Crystal & Symmetry & System & measured & Functional & Remark & Result \\
\hline
Ru₂CoNi & #47 & (110) slab, 6.3 Å thick layer & - & DFT-PBE & - & work function 5.03 eV \\
GeSiO4 & Cmmm & (100) surface, 12.1 Å film & - & DFT-PBE & - & electron affinity 5.20 eV \\
HfTaN₂ & #187 & (11-20) slab, 7.6 Å thick layer & - & DFT-PBE & - & mean distance to the nearest neighbour 2.121 Å; distance between the film's outermost nuclei 6.082 Å; shortest distance between two atoms 2.016 Å \\
ordered W₀.₆Mo₀.₄ & #12 & (100) slab, 3.5 Å thick layer & - & DFT-PBEsol & - & surface energy 3.54 J/m2 \\
MgCu2 & Fd-3m & neutral Cu vacancy, 24-atom cell & - & DFT-PBE & - & density of states within about 0.4 eV of the Fermi level 0.364 states/eV per atom \\
CuSn₃O₄ & #25 & 2D slab, 3 monolayers & - & PBE+D3+U & doubtful & work function 4.72 eV \\
Ti₂CoAl₃ & #25 & - & - & DFT-PBEsol & - & lattice constant a 3.837 Å; lattice constant b 3.919 Å; lattice constant c 11.52 Å \\
Pt & - & - & longitudinal speed of sound 4.08 km/s (ultrasonic), transverse speed of sound 1681 m/s, or 1.681 km/s (polycrystal, 293 K), Debye temperature 240 K (low-temperature value) & EAM (force field) & - & longitudinal speed of sound in a polycrystal 4.111 km/s; transverse speed of sound in a polycrystal 1.700 km/s; elastic Debye temperature 231.8 K \\
Ga₂S₂Se & #9 & neutral Li in an interstitial position (Liᵢ), 30-atom supercell, referenced to the pure elements & - & PET-OMat-S (machine-learned potential) & - & formation energy -1.55 eV \\
Hf3Ge3N8 & R3 & neutral N vacancy (next to 1 Ge and 2 Hf), 28-atom cell, from the pure elements & - & DFT-PBE & doubtful: it includes the strain energy of another functional's geometry & formation energy 2.40 eV \\
ordered In₀.₄Ga₀.₆As & #5 & - & - & DFT-PBEsol & - & lattice constant a 13.03 Å; lattice constant b 5.846 Å; lattice constant c 9.218 Å; density 5.423 g/cm³; mean distance to the nearest neighbour 2.498 Å; β of the conventional cell 134.8 ° \\
Al3PAs2 & I-4m2 & - & - & DFT-PBE & - & transverse speed of sound in a polycrystal 3.627 km/s; elastic Debye temperature 424.3 K \\
ordered Zr₀.₅Ti₀.₅O₂ & - & (100) thin film, ≈10-Å-thick layer & - & DFT-HSE06 & - & calculated band gap 3.95 eV \\
SnF₂ & #225 & - & SnF2 (monoclinic, C2/c): Poisson's ratio 0.216 (single crystal, 293 K, Hill average of single-crystal constants, ultrasonic pulse), Debye temperature 198.4 K (single crystal, 293 K, from elastic constants, from Hill average velocities) & DFT-PBEsol & - & Poisson's ratio (Hill average) 0.372; longitudinal speed of sound in a polycrystal 4.525 km/s; transverse speed of sound in a polycrystal 2.043 km/s; elastic Debye temperature 270.9 K \\
Mn2Fe3 & C2/m & - & - & MACE-MPA-0 (machine-learned potential) & without LO-TO splitting & highest zone-center phonon 217 cm-1 \\
A15 Mo3Ga & Pm-3n & - & - & DFT-PBE & - & density of states within about 0.4 eV of the Fermi level 0.464 states/eV per atom \\